mBEEF predicts that a neutral Ti vacancy (site 2 of 3) in LiTi3O6 (R3) (40-atom cell) has a M$_{tot}$ per cell of 0.000 Bohr magnetons and a largest local spin magnetic moment μ$_{spin}$ of 0.000 Bohr magnetons.
mBEEF gives the point defect H$_\text{i}^{×}$ in monoclinic YCuS$_{2}$ (yttrium copper sulfide) (P2$_{1}$/c) (supercell size: 32 atoms) a M$_{tot}$ per cell of 1 Bohr magnetons and a largest local spin magnetic moment μ$_{spin}$ of 0.196 Bohr magnetons.
DFT (PBEsol) predicts that Co substituting for Ni (site 2 of 3) in Ba6Ni5O15 (R32) (1 in 5) has a M$_{tot}$ per cell of 3 Bohr magnetons and a largest local spin magnetic moment μ$_{spin}$ of 1.610 Bohr magnetons.
optB86b-vdW predicts that the point defect v$_\text{Cd}^{×}$ (next to 4 S) in orthorhombic Cd$_{6}$S$_{5}$Se (C222) (supercell size: 24 atoms) (remark: doubtful: the moment doesn't fit the electron count, so bands are partly filled on this k-mesh) has a M$_{tot}$ per cell of 1.476 Bohr magnetons and a largest local spin magnetic moment μ$_{spin}$ of 0.173 Bohr magnetons.
BLYP gives the point defect Mo$_\text{Cu}$ in orthorhombic SrCuO$_{2}$ (substituted fraction x = 1/8) (remark: doubtful) a M$_{tot}$ per cell of 0.003 Bohr magnetons.
PBEsol+SOC gives the point defect Ra$_\text{i}^{×}$ in trigonal LiRaFeF$_{6}$ (lithium radium iron fluoride) (P312) (supercell size: 27 atoms) a M$_{tot}$ per cell of 12.99 Bohr magnetons, a largest local spin magnetic moment μ$_{spin}$ of 3.823 Bohr magnetons and a highest atom-resolved orbital moment m$_{L}$ in absolute value of 0.143 Bohr magnetons.
SCAN gives the point defect Nb$_\text{In}$ in wolframite InTaO$_{4}$ (P2/c) (substituted fraction x = 1/4) a M$_{tot}$ per cell of 2 Bohr magnetons and a largest local spin magnetic moment μ$_{spin}$ of 1.573 Bohr magnetons.
HSE06 hybrid DFT gives Se substituting for O (site 3 of 4) in Fe2Bi5O12 (P-1) (1 in 24) (remark: not the ground state) a M$_{tot}$ per cell of 14 Bohr magnetons.